Computed values

crystal, symmetry, case, theory, result
rhombohedral OsCrNi₂O₆, #148, transition: Curie, HSE06 fit to orders, "TC^MFA (HSE06 total-energy mapping) 441 K; Curie-Weiss temperature from HSE06 energy mapping -448 K; HSE06 spin-wave bandwidth from exchange constants fitted to magnetic orderings 126 meV; spin stiffness D (HSE06, fit to magnetic orderings) 336 meV Å²"
cubic Cr₂MgTe₄, #227, transition: Curie, HSE06 fit to orders, TC^MFA (HSE06 total-energy mapping) 312 K; Curie-Weiss temperature from HSE06 energy mapping 312 K; HSE06 spin-wave bandwidth from exchange constants fitted to magnetic orderings 92 meV
triclinic NbCr₄Ni₃O₁₂, #1, transition: Curie, HSE06 fit to orders, "TC^MFA (HSE06 total-energy mapping) 209 K; Curie-Weiss temperature from HSE06 energy mapping -127 K; HSE06 spin-wave bandwidth from exchange constants fitted to magnetic orderings 64 meV; spin stiffness D (HSE06, fit to magnetic orderings) 166 meV Å²"
monoclinic AgCoSe₂O₆, #14, transition: Curie, HSE06 fit to orders, "TC^MFA (HSE06 total-energy mapping) 141 K; Curie-Weiss temperature from HSE06 energy mapping -87 K; HSE06 spin-wave bandwidth from exchange constants fitted to magnetic orderings 81 meV; spin stiffness D (HSE06, fit to magnetic orderings) 148 meV Å²"
triclinic CuFeO₃H₂F, #1, transition: Curie, HSE06 fit to orders, "TC^MFA (HSE06 total-energy mapping) 234 K; Curie-Weiss temperature from HSE06 energy mapping -173 K; HSE06 spin-wave bandwidth from exchange constants fitted to magnetic orderings 139 meV; spin stiffness D (HSE06, fit to magnetic orderings) 34 meV Å²"
Cu3ZnFe8O16, P-4m2, transition: Curie, HSE06 fit to orders, "TC^MFA (HSE06 total-energy mapping) 175 K; Curie-Weiss temperature from HSE06 energy mapping 0.0 K; HSE06 spin-wave bandwidth from exchange constants fitted to magnetic orderings 130 meV; spin stiffness D (HSE06, fit to magnetic orderings) 23 meV Å²"
CaMnFe4O8, F-43m, transition: Curie, HSE06 fit to orders, "TC^MFA (HSE06 total-energy mapping) 388 K; Curie-Weiss temperature from HSE06 energy mapping -313 K; HSE06 spin-wave bandwidth from exchange constants fitted to magnetic orderings 77 meV; spin stiffness D (HSE06, fit to magnetic orderings) 90 meV Å²"
monoclinic V₃TaO₈, #5, transition: Curie, HSE06 fit to orders, "TC^MFA (HSE06 total-energy mapping) 111 K; Curie-Weiss temperature from HSE06 energy mapping 100 K; HSE06 spin-wave bandwidth from exchange constants fitted to magnetic orderings 70 meV; spin stiffness D (HSE06, fit to magnetic orderings) 80 meV Å²"
cubic NiCuKF₆, #216, transition: Curie, HSE06 fit to orders, TC^MFA (HSE06 total-energy mapping) 926 K; Curie-Weiss temperature from HSE06 energy mapping -1262 K; HSE06 spin-wave bandwidth from exchange constants fitted to magnetic orderings 241 meV
cubic BeCu₂O₄, #227, transition: Curie, HSE06 fit to orders, "TC^MFA (HSE06 total-energy mapping) 405 K; Curie-Weiss temperature from HSE06 energy mapping 405 K; HSE06 spin-wave bandwidth from exchange constants fitted to magnetic orderings 184 meV; spin stiffness D (HSE06, fit to magnetic orderings) 22 meV Å²"
Fe2ScVO6, R3, transition: Curie, HSE06 fit to orders, "TC^MFA (HSE06 total-energy mapping) 464 K; Curie-Weiss temperature from HSE06 energy mapping -194 K; HSE06 spin-wave bandwidth from exchange constants fitted to magnetic orderings 153 meV; spin stiffness D (HSE06, fit to magnetic orderings) 154 meV Å²"
cubic CuNaO₂, #227, transition: Curie, HSE06 fit to orders, "TC^MFA (HSE06 total-energy mapping) 519 K; Curie-Weiss temperature from HSE06 energy mapping 519 K; HSE06 spin-wave bandwidth from exchange constants fitted to magnetic orderings 196 meV; spin stiffness D (HSE06, fit to magnetic orderings) 156 meV Å²"
FeV(BO3)2, R-3, transition: Curie, HSE06 fit to orders, "TC^MFA (HSE06 total-energy mapping) 204 K; Curie-Weiss temperature from HSE06 energy mapping -151 K; HSE06 spin-wave bandwidth from exchange constants fitted to magnetic orderings 53 meV; spin stiffness D (HSE06, fit to magnetic orderings) 151 meV Å²"
rhombohedral FeCo₂SbO₆, #146, transition: Curie, HSE06 fit to orders, "TC^MFA (HSE06 total-energy mapping) 242 K; Curie-Weiss temperature from HSE06 energy mapping -150 K; HSE06 spin-wave bandwidth from exchange constants fitted to magnetic orderings 42 meV; spin stiffness D (HSE06, fit to magnetic orderings) 99 meV Å²"
tetragonal WMnCu₂Te₅, #113, transition: Curie, HSE06 fit to orders, TC^MFA (HSE06 total-energy mapping) 1260 K; Curie-Weiss temperature from HSE06 energy mapping -2140 K; HSE06 spin-wave bandwidth from exchange constants fitted to magnetic orderings 130 meV